Calculated properties

formula, symmetry, functional, bulk modulus B [GPa]
Cd₂HgZnS₄, #6, PET-OMat-S (machine-learned potential), 55
BaY₃Ru, #194, PET-OMAD-S (machine-learned potential), 35
HfZrTiPtAu₂Al₃, #6, PET-OMAD-S (machine-learned potential), 141
MnGaIn, Amm2, DFT-PBEsol, 90